orthorhombic Zr2Ti3C5 in No. 71, tantalum atom occupying a titanium lattice site (site 2 of 2), 1 out of 15 by HSE03 -> density of states within about 0.4 eV of the Fermi level 0.120 states/eV per atom